Calculated properties

* CrIrPt₂ [P4/mmm], neutral vacancy on the iridium sublattice, 32-atom cell, from the pure elements: PBEsol formation energy E_f 1.36 eV
* Fe₃Co₂Ni [P3m1], (11-20) face, 3.7 Å film: HSE06 (remark: not the ground state) calculated VBM–CBM gap 0.00 eV
* BaV2O6 [C2/m], (010) surface, 3.7 Å film: HISS calculated VBM–CBM gap 5.07 eV
* zircon-type GdVO₄, substitutional silicon impurity at the oxygen site, 1 in 24: RS-DDH calculated HOMO-LUMO gap 1.654 eV, total spin magnetic moment of the cell 44 μ_B, highest spin moment of any atom 6.943 μ_B
* Hf₄Ti₃N₇ [R3m], substitutional oxygen impurity at the nitrogen site (site 7 of 7), 14.3% O: r2SCAN mean density of states in a window of roughly ±0.4 eV centred on EF 0.377 states/eV per atom
* Y₃ZnN [Pnma], substitutional copper impurity at the zinc site, 1 in 8: HSE06 (remark: doubtful) substitutional energy 0.59 eV
* Mo2VSe5Te, Al substituting for Mo (next to 4 Se and 2 Te) in a sheet, 1 in 6: r2SCAN cell length a 3.345 Å, unit-cell parameter b 17.77 Å, thickness excluding van der Waals radii 3.913 Å, avg. dopant–NN distance (6 neighbors) 2.691 Å, relative variation of the area per atom 0.834 %
* Ir₂RhPt [P4/mmm], neutral antisite platinum on the rhodium sublattice, 32-atom cell, from the pure elements: MACE-MPA-0 (machine-learned potential) formation energy E_f 0.26 eV
* Sr₂CoPtO₆, slab model of the (100) surface, about 8 Å thick: HSE06 workfunction 5.44 eV
* AgCu₃Al₂ [P3m1], neutral vacancy on the silver sublattice, 54-atom cell: r²SCAN+SOC mean density of states in a window of roughly ±0.4 eV centred on EF 0.286 states/eV per atom
* ordered CaPd₂Sn₀.₅Ge₁.₅ [C222], substitutional gallium impurity at the germanium site (4-fold site), 1 in 9: mBEEF (remark: doubtful: it includes the strain energy of another functional's geometry) substitutional energy -0.33 eV
* CaAg₄Zn₂ [I4/mmm]: HSE06 mean density of states in a window of roughly ±0.2 eV centred on EF 0.292 states/eV per atom
* MoNi₃ [P6₃/mmc], (10-10) face, 4.3 Å film: BEEF-vdW mean density of states in a window of roughly ±0.2 eV centred on EF 0.782 states/eV per atom
* NaBaSrO₆At [F-43m]: mTASK (remark: doubtful) directional harmonic mean hole mass ⟨1/mh*⟩⁻¹ 1.636 m_0
* cubic Li₂S, substitutional zinc impurity at the lithium site, 1 in 32: r2SCAN (remark: doubtful: the moment doesn't fit the electron count, so bands are partly filled on this k-mesh) calculated max. energy gap near EF 3.773 eV, calculated HOMO-LUMO gap 0.000 eV
* NbMoGe₄ [C2/m], (110) face, 9.3 Å film: r2SCAN mean density of states in a window of roughly ±0.2 eV centred on EF 0.540 states/eV per atom
* V₃Mo₃Sn₂ [R32], neutral vacancy on the molybdenum sublattice, 32-atom cell: r2SCAN avg. 1NN radial relaxation around the defect (+ outward, − inward) 0.003 Å, largest displacement magnitude among host-lattice atoms 0.149 Å
* Ta₂O₅ [Cmmm], substitutional antimony impurity at the tantalum site, 1 in 8: HSE06 (remark: doubtful: it includes the strain energy of another functional's geometry) substitutional energy 5.83 eV
* B₅N₂PAs₂ [Cm], neutral vacancy on the boron sublattice (site 4 of 5), 30-atom cell: r2SCAN (remark: doubtful: the result may have an error that comes from the set-up or the analysis) avg. 1NN radial relaxation around the defect (+ outward, − inward) 0.409 Å
* Au₂CuAg₅ [I4/mmm]: PBEsol formation energy per atom -0.01 eV atom⁻¹
* GeS₂ [P4₂/nmc], substitutional zinc impurity at the germanium site, 1 in 8: PBEsol+SOC calculated max. energy gap near EF 1.034 eV, calculated HOMO-LUMO gap 0.000 eV; vs experimental value: undoped GeS2 (phase not stated): band gap = 3.4 eV
* TaNbO₅ [Pmc2₁]: PBEsol mean electronic dielectric constant ε∞ 4.240, isotropically averaged refractive index n(λ → ∞) 2.059
* MgV₂Pd₉ [P4/mmm], neutral vacancy on the magnesium sublattice, 48-atom cell: r2SCAN mean density of states in a window of roughly ±0.4 eV centred on EF 0.932 states/eV per atom, near-EF spin polarization 34.13 %, total spin magnetic moment of the cell 9.242 μ_B, highest spin moment of any atom 1.579 μ_B
* TiIrZn₂ [F-43m], (110) face, 10.8 Å film: optPBE-vdW (remark: doubtful: it includes the strain energy of another functional's geometry) surface energy σ 1.58 J m⁻²